Simulation summary

We ran r2SCAN on tetragonal CuGa (P4/mmm) and found that its volume per atom is 13.4 Å³/atom.

When the (110) surface of Ru2VGa (Fm-3m) is calculated with r²SCAN+rVV10, the work function is 4.75 eV.

When cubic barium yttrium tantalate (Ba2YTaO6) (Fm-3m) is calculated with TASK, the computed TASK band gap indirectness (E_dir − E_g) is 0.00 eV.

We ran r2SCAN on Heusler ScPt2Sn and found that its formation energy per atom is -0.93 eV per atom.

When rhombohedral zirconium nitride chloride (ZrNCl) (R-3m) is calculated with r²SCAN+rVV10, the formation energy per atom is -2.19 eV per atom.

We ran PET-MAD, on structures that it relaxed and DFT didn't on the (103) surface of YPd2Ge2 (I4/mmm) (remark: on (103), nearest to Ge) and found that its energy barrier for dissociating gaseous H2 on the surface from a machine learning force field (MLFF), with structures optimised by the same model is 0.51 eV, its energy barrier for H2(ads) dissociation from a machine learning force field (MLFF), with structures optimised by the same model is 0.69 eV, its energy of the H2 dissociation transition state, optimised and evaluated with a machine-learned interatomic potential is 0.51 eV and its dissociative adsorption energy of H2 with fragments on neighboring sites, relaxed and evaluated with a machine-learned potential is 0.23 eV.

When tetragonal Sc2Ni3Sn2 (P-4m2) is calculated with r2SCAN, the formation energy per atom is -0.59 eV per atom.

When LuHfF7 (P42mc) is calculated with r2SCAN, the volumetric mass density is 5.89 g cm⁻³, the decomposition energy (negative if stable) is 50 meV/atom and the cohesive energy per atom is 6.04 eV per atom.

When tetragonal Lu2OCl4 (P42/nnm) is calculated with r2SCAN, the computed min. direct gap is 3.13 eV.

We ran HSE06 on Cs2LiScBr6 (R-3m) and found that its computed band gap is 4.43 eV.

When the (021) surface of BaNiGa2 (Cmcm) (no spin) is calculated with r2SCAN, the γ_surf is 0.89 J/m².

We ran an optimally tuned hybrid with spin-orbit coupling on rhombohedral ZnBeS2 (R3m) and found that its computed band gap is 4.48 eV.

When RbTaWO6 (Imma) is calculated with HSE06, the computed min. direct gap is 4.36 eV. As measured, RbTaWO6 (Fd-3m) has a band gap of 3.8 eV (powder).

We ran r2SCAN on the (10-11) surface of hexagonal YAgSn (P63mc) and found that its γ_surf is 1.33 J/m².

When hexagonal Sr3SbBO3 (P63/mmc) is calculated with r²SCAN+rVV10, the volumetric mass density is 4.41 g cm⁻³, the decomposition energy (negative if stable) is -52 meV/atom and the cohesive energy per atom is 5.55 eV per atom.

We ran r²SCAN+rVV10 on tetragonal ordered In0.5Al0.5Cl2 (I41/a) and found that its volumetric mass density is 2.78 g cm⁻³, its decomposition energy (negative if stable) is 13 meV/atom and its cohesive energy per atom is 3.54 eV per atom.

We ran VASP (mBJ) on 3C-C (thickness 10 µm, doping 2e15 cm⁻³) and found that its voltage at breakdown is 2320 V, its critical breakdown field is 2.64 MV/cm and its hole ionization threshold is 7.11 eV.

We ran our DFT code (PBE) on Ir3Ru/Ru(0001) under +2% strain and found that its lowest swap energy with the first subsurface layer is 0.28 eV, its ΔE(OH) − ΔE_scaling(OH) is 0.13 eV, its ORR overpotential η_ORR is 1.21 V and its η_HER is 0.22 V.

We ran r2SCAN on the (1 1 3) surface of orthorhombic Sr3Rh8B6 (Fmmm) and found that its γ_surf is 1.57 J/m².

We ran our DFT code (PBEsol) on the defect of charge −2 in silicon comprising 1 added Li, 1 added H and 1 missing Si (geometry 526931) and found that its E − E_start is -0.33 eV.

When tetragonal RbNdTi2O6 (P4/mmm) is calculated with a learned potential, on slabs that it relaxed and DFT didn't, the ⟨γ⟩_Wulff (MLIP-relaxed slabs, not DFT-relaxed) is 0.61 J/m², the surface area share of the dominant form in the equilibrium morphology (slabs relaxed by ML potential, not DFT) is 42 %, the equilibrium morphology flatness from MLFF-optimised slabs without DFT re-optimisation is 2.31, the elongation of the Wulff polyhedron based on surface slabs relaxed by a machine-learned force field instead of DFT is 1 and the equilibrium morphology sphericity (slabs optimised by ML potential, not by DFT) is 0.82.

When orthorhombic K5AlS4 (I222) is calculated with r2SCAN, the volumetric mass density is 1.83 g cm⁻³, the decomposition energy (negative if stable) is 22 meV/atom and the cohesive energy per atom is 3.37 eV per atom.

When GaSe grown at 500 °C (anion share 1) with Cd at a doping level of 10^16.1 cm⁻³ is calculated with HSE06 defect and phase energies in mass-action equilibrium, the solid solubility as log10(atoms/cm³) is 15.14 and the dopant supersaturation is 0.290 eV.

We ran VASP (PBEsol, Makov-Payne) on O_3c vacancy with one Mg neighbor in HfO2 under Δμ(O) = −3 eV (remark: Fermi level 2 eV below the conduction edge) and found that its energy cost of forming the defect is 2.07 eV.

When ZnTe grown at 1000 °C (anion share 0.2) with As at a doping level of 10^19.7 cm⁻³ is calculated with VASP (PBEsol), the log10 of the hole concentration in cm⁻³ is 19.70, the acceptor ionisation energy is 0.0447 eV, the log10 of the compensating charge density in e/cm³ is 15.29, the solid solubility as log10(atoms/cm³) is 20.49 and the dopant supersaturation is -0.461 eV.

When hexagonal SrCdOS (P63mc) is calculated with r²SCAN, with faces that PET-OMat relaxed and DFT didn't, the E_form (5 nm NP, MLFF-only slab relaxation) is -1.804 eV per atom.

We ran PBE on AcMg3 (Fm-3m) and found that its volume per atom is 28.8 Å³/atom.

We ran HSE06 on rhombohedral AuOF (R-3) and found that its computed band gap is 3.05 eV.

When tetragonal Mg3Rh8In4Sn3 (P4/mmm) (no spin) is calculated with r2SCAN, the formation energy per atom is -0.58 eV per atom.

When RbNbB2O6 (P-1) is calculated with HSE06, the computed band gap is 4.28 eV.

When ThTeF2 (P21/m) is calculated with r²SCAN+D4, the volumetric mass density is 7.92 g cm⁻³ and the decomposition energy (negative if stable) is 74 meV/atom.

When tetragonal NdNiSb (P4/nmm) is calculated with r2SCAN, the formation energy per atom is -0.87 eV per atom.